bare Pt(111), ordered monolayer of the phosphonic acid C6H6F9O3P (R-PO(OH)2 → RPO3H* + ½ H2, R = 1H,1H,2H,2H-perfluorohexyl), 3 molecules per nm², 1 per cell
functional: BEEF-vdW on rev-vdW-DF2 geometries
remark: not checked against measurements
reaction energy per molecule relative to the uncoated surface and gas-phase molecules (negative = favorable): -0.80 eV
φ (uncoated substrate): 5.92 eV

4H-silicon carbide, Cl–F defect pair (Cl_C–F_i), on the hexagonal site of C, net spin 0 μB at charge 0 and 1 μB at charge -1, in a metastable form at charge 0
functional: HSE06 hybrid DFT
remark: a lower electronic state was found; such energies were too low in their lab check
vertical defect-to-conduction-band transition energy, initial charge -1: 0.76 eV
vertical emission energy for radiative hole capture at charge state -1: 2.38 eV

clean AlN(11-20) surface, neutral Ca atom on Al's site, 1.07 nm² cell
functional: HSE06-D3(BJ)//r2SCAN+rVV10
remark: includes a rearrangement of the surface; its k-points omit Γ, so the gap may be too wide
calculated gap of the thin slab with its surface states (with Ca in the fourth atomic layer): 1.10 eV
highest occupied level of the slab (with Ca in the fourth atomic layer, relative to vacuum): -5.84 eV
lowest unoccupied level of the slab (with Ca in the fourth atomic layer, relative to vacuum): -4.74 eV

α-cristobalite SiO2(101) with 4.9 single silanols per nm², band of the rock of CH3 bonded to N (the 3rd highest in wavenumber of 3 such; 2 modes per cell) at the reacting site after the step O-H* + Mo(NtBu)2(NMe2)2 → O-Mo(NtBu)2(NMe2)* + HNMe2, 1.6 nm² cell
functional: r2SCAN+rVV10
remark: the product may have lower forms
portion of the band attributable to the stated motion: 64 %

a-In-Ga-O (cation ratio In:Ga = 1:1), Ga atom (bonded to 5 O at 1.88 to 2.06 Å), defect-free, quenched sample 8
functional: r2SCAN meta-GGA
remark: such values missed their lab check; a learned potential made the glass; the sign means little, as η is near 1
⁷¹Ga quadrupolar coupling constant C_Q: -16.0 MHz
quadrupole asymmetry parameter η: 0.91

amorphous 2:1:2 indium-gallium-zinc oxide, In atom (bonded to 6 O at 2.07 to 2.40 Å), defect-free, quenched sample 7
functional: r2SCAN meta-GGA
remark: such values missed their lab check, which had only other elements; a learned potential made the glass
quadrupole coupling constant C_Q of ¹¹⁵In: 305 MHz
quadrupole asymmetry parameter η: 0.69

elementary step CH3C(O)CHC(CH2)O* + O* → CH2C(O)CHC(CH2)O* + OH* on Rh(100)
functional: optB88-vdW//rev-vdW-DF2
remark: not checked against measurements
ΔE_rxn (species adsorbed separately): -0.46 eV

cubic Nb (niobium metal) [Im-3m, no. 229], Ta on Nb's site at the 1/2⟨111⟩ 71° mixed dislocation, Burgers vector 1/2⟨111⟩, line along ⟨111⟩, glide plane (110), one defect per 8.5 Å of line
functional: DFT (PBEsol)
distance between Ta and its closest neighboring atom in the bulk: 2.84 Å
Löwdin partial charge of Ta in bulk material: 0.08 e

hexagonal MoC (molybdenum monocarbide) [P-6m2, no. 187], substitutional Zn on the C site
functional: optB86b-vdW on r2SCAN geometries
remark: not checked against measurements
defect formation energy of dissolved Zn, carbon chemical potential from diamond, Zn from its bulk: 5.63 eV

BN [F-43m], C on B's site next to a vacancy of B, charge -1, spin 1/2, about Cs symmetry, nucleus: N with 4 B at 1.56 to 1.59 Å, 2.43 Å from the atom with the most spin
functional: r2SCAN on HSE06 geometries
remark: in a test radical the isotropic part was over 25% off the all-electron value
a_iso(¹⁴N): 7.89 MHz
axial part b of the ¹⁴N hyperfine interaction (A∥ = a_iso + 2b): 2.40 MHz

amorphous HfO2 with 6.7 OH per nm², surface Hf atom (bonded to 7 O; 2.6 Å below the adsorbate-free surface's top heavy atom) beside intact adsorbed Ta(NMe2)5, coverage 0.84 per nm²
functional: HSE06 ΔSCF on r2SCAN+rVV10 geometries
remark: its lab check passed, but had no case like this; one small patch, and a learned potential made the glass; a bond of the surface opens; less sure for a transition metal in a compound
Hf 4f7/2 binding energy shift relative to the substrate peak: 0.59 eV

clean (100) face of germanium with p(2×2)-ordered buckled dimers, band of the rock of CH3 bonded to N (mixed with the antisymmetric deformation of CH3 bonded to N; the highest in wavenumber of 3 such; 4 modes per cell) at the reacting site after the step Hf(NMe2)4 → Hf(NMe2)3* + NMe2*, 1.3 nm² cell
functional: DFT (PBEsol)
remark: not checked against measurements; another conformer than in r2SCAN+rVV10; the product may have lower forms
surface-normal component of the infrared intensity per cell: 19 km/mol

a-InGaZnO4 surface at a coverage of 6.9 OH/nm², band of the wag of CH2 bonded to C and Zn (mixed with the rock of CH3 bonded to C; one mode per cell) at the reacting site after the step O-H* + ZnEt2 → O-ZnEt* + C2H6, 1.2 nm² cell
functional: r2SCAN+rVV10
remark: not checked against measurements; one small patch, and a learned potential made the glass; noisy force constants; the product may have lower forms
surface-normal component of the infrared intensity per cell: 11 km/mol

H at an interstitial site in amorphous Ga-Zn oxide (Ga:Zn = 1:5 at. ratio), mean over samples
functional: DD-PBE0 + transition-state theory with r2SCAN prefactors
remark: a learned potential made the glass; the activation energy is too high, to judge by measurements
defect diffusivity at 100 °C in charge state +1, as log10(D in cm²/s): -18.8
defect diffusivity at 200 °C in charge state +1, as log10(D in cm²/s): -15.0

β-Si3N4(0001) surface with 6.0 NH2 groups and 6.0 NH groups per nm², etch step (*N)2(*NH)SiBr + HF(g) + H2O(g) → (*N)2SiBrF···*NH2 + H2O(g) (HF adding across the Si-N back bond (to *NH), with H2O as the proton's relay), 1.50 nm² cell
functional: rev-vdW-DF2//r2SCAN+rVV10
remark: not checked against measurements; a proton is already shared or passed in the adsorbed state
energy change on co-adsorbing the two unreacted molecules (negative means bound): -1.41 eV

luzonite Ga3AlAs4 [P-43m], interstitial C, an ordered alloy, with the pure elements as reservoirs
functional: rev-vdW-DF2 with HSE06 band edges
remark: a lower state may be missing; not checked against measurements
ΔH_f (E_F = E_VBM + E_g/2): 4.64 eV
q minimizing the formation energy E_f(q) at E_F = E_g/2 above the VBM: 0.00 e

a-In-Zn-O (cation ratio In:Zn = 1:5), O atom (bonded to 1 In and 3 Zn at 1.94 to 2.23 Å), defect-free, quenched sample 3
functional: r2SCAN meta-GGA
remark: such values missed their lab check; a learned potential made the glass
oxygen-17 quadrupolar coupling C_Q: -2.40 MHz
quadrupole asymmetry parameter η: 0.56

the reaction Si(CH3)3(OC(CH3)(CHC(CH3)(O)))* → acac* + Si(CH3)3* on Cu(111), acac: acetylacetonate
functional: r2SCAN+rVV10//rev-vdW-DF2
remark: the same calculation in rev-vdW-DF2 missed its lab check
activation energy from the adsorbed reactant: 1.47 eV
energy of the activated complex relative to the reactant in the gas phase: 0.10 eV

gas-phase reaction Ni(PF3)4 → Ni(PF3)3 + PF3
functional: PBE0-D3(BJ)
remark: this method missed its lab check
molar reaction entropy Δ_rS_m at 298 K and 1 bar: 200 J/(mol K)

cubic CdS (cadmium sulphide) [F-43m, no. 216]
functional: r2SCAN meta-GGA
lattice parameter a: 5.875 Å
observed: a = 5.832 Å (cubic, 300 K)

AlCl3* → AlCl2* + Cl* on F-precovered, Al-terminated RuAl(100) (13.0 F/nm²), 1.07 nm² cell
functional: harmonic transition-state theory on rev-vdW-DF2
remark: this method missed its lab check on clean surfaces' barriers; the surface itself rearranges; the layer rearranges into a higher form than its reference, and a lower one may exist; the barrier may be too high, as the path starts above the reactants' lowest state; the saddle has no imaginary mode on a rigid slab; may be too fast, as any rise to the separated fragments isn't counted
log10 k_f(200 °C) in s⁻¹: 7.9
log10 k_f(300 °C) in s⁻¹: 8.6
log10 k_f(400 °C) in s⁻¹: 9.1

a-In-Zn-O (cation ratio In:Zn = 1:3), O atom (neighbours Zn at 1.92 Å (which has 4 O), Zn at 1.98 Å (4 O), Zn at 2.04 Å (4 O), Zn at 2.14 Å (4 O); 2.38 Å from the defect) at an O vacancy holding two H (charge 0; as two H on metals; the missing O was bonded to 4 Zn; nearest metals Zn at 1.7 Å, Zn at 2.0 Å, Zn at 2.5 Å, Zn at 3.1 Å and Zn at 3.4 Å)
functional: r2SCAN ΔSCF
remark: not checked against measurements; a learned potential made the glass; includes a lasting rearrangement of the glass
oxygen 1s core-level binding energy minus its mean value in the film without defects: -0.30 eV

near-interface N_O plus F in an a-HfO2/a-In2O3 stack, 0.6 Å into the amorphous In2O3 from interface 1
functional: HSE06 hybrid DFT
remark: one site in one model; includes a wider rearrangement of the stack; the defect moves or rebonds away from this site; an unsure charge correction; its depth differs with its charge; not checked against measurements
fluorine binding energy (positive when bound, relative to the free atom) for a charge-conserving reaction at q = +4: 4.56 eV
fluorine binding energy (positive when bound, relative to the free atom) for a charge-conserving reaction at q = +3: 4.44 eV

decomposition of NH3* to NH2* + H* over Ir(111) in the presence of coadsorbed cyclopentadienyl (Cp) at 1.2 nm⁻², 1.61 nm² cell
functional: RPBE//rev-vdW-DF2
remark: the clean surface's cell may differ in width
transition-state energy relative to that on the clean surface, both referenced to the gas phase: 0.15 eV

amorphous CaMgSi2O6 network, one H2O molecule
functional: rev-vdW-DF2 on r2SCAN+rVV10 geometries
remark: not checked against measurements; a learned potential made the glass; for the intact gas, which may also react with the glass
solution energy E_sol at the lowest-energy site (gas-phase reference, negative = bound, median over 5 simulation cells): -1.19 eV

Al4Sb3As [P-43m], B on As's site, an ordered alloy
functional: r2SCAN+rVV10 with HSE06 band edges
remark: spin-orbit coupling matters here, and is left out; a charge may not be stable
(1−/2−) CTL above the VBM: 0.39 eV
(1−/2−) CTL below the CBM: 1.03 eV

a-In-Ga-O (cation ratio In:Ga = 2:1), In atom (bonded to 5 O and 1 H; to 6 O without the defect; 2.18 Å from the defect) at an O vacancy holding one H (charge +1; as H on metal; the missing O was bonded to 3 In and 1 Ga; nearest metals In at 2.2 Å, In at 2.2 Å, In at 2.2 Å, Ga at 2.3 Å and Ga at 4.0 Å)
functional: HSE06 on r2SCAN geometries
remark: such values missed their lab check, which had only other elements; a learned potential made the glass
quadrupole coupling constant C_Q of ¹¹⁵In: -360 MHz

bixbyite yttria, Al–O defect pair (Al_Y–O_i), charge +2, C1 symmetry, atom: the defect's O, with 2 O, 1 Al and 1 Y as neighbours
functional: r2SCAN meta-GGA
Einstein frequency along the stiffest axis (all other atoms fixed): 705 1/cm
Einstein wavenumber along the intermediate principal axis (all other atoms fixed): 498 1/cm
Einstein wavenumber along the softest principal axis (all other atoms fixed): 363 1/cm

bare GaN(10-10), surface Ga atom (bonded to 3 N, and to Cl of the adsorbate; 0.1 Å above the adsorbate-free surface's top heavy atom) beside reacted Cl2 (split into Cl (on N) and Cl (on Ga)), coverage 1.01 per nm²
functional: r2SCAN+rVV10
remark: other products may be lower
length of the shortest gallium–nitrogen bond: 1.94 Å
largest bonded Ga–N distance: 2.00 Å
Ga–Cl bond length to the adsorbate: 2.15 Å

a-In-Zn-O (cation ratio In:Zn = 1:2), O atom (bonded to 2 In and 2 Zn; 2.96 Å from the defect) at an O vacancy holding one H (charge +1; as H on metal; the missing O was bonded to 1 In and 3 Zn; nearest metals Zn at 1.7 Å, Zn at 2.0 Å, Zn at 2.3 Å, In at 2.8 Å and In at 3.1 Å)
functional: r2SCAN meta-GGA
remark: not checked against measurements; a learned potential made the glass; includes a lasting rearrangement of the glass; without the cell's charged background, about 0.2 eV higher per unit of positive charge; with the core hole its sign may differ
initial-state ΔBE(O 1s) vs. the O mean in the defect-free film: 0.07 eV
change in the atom's initial-state O 1s binding energy on introducing the defect: 0.13 eV

α-Al2O3 [R-3c], Zn on Al's site next to interstitial H, net spin 0 μB at charge 0 and 1 μB at charge -1, in a metastable form at charge -1
functional: DD-r2SCAN
remark: one charge is never the lowest (negative U); other motions may carry the capture; one vibration describes it poorly; the carrier changes its orbital on the way; from an extrapolated curve; such barriers missed their lab check, and real ones can be far lower
Marcus activation energy for hole capture by the defect in charge state -1: 0.49 eV

cubic RuTi [Pm-3m, no. 221], Ni diffusion by exchange with a vacancy, on Ti's site, paired with a vacancy of Ti
functional: r2SCAN meta-GGA
net atomic charge of Ni from Bader analysis, lowest-energy state: -0.02 e
m_Ni, lowest-energy state: 1.14 μB
defect relaxation volume in the ground state: -9.9 Å^3
closest Ni-Ru contact in the lowest-energy structure: 2.64 Å
closest Ni-Ti contact in the lowest-energy structure: 2.95 Å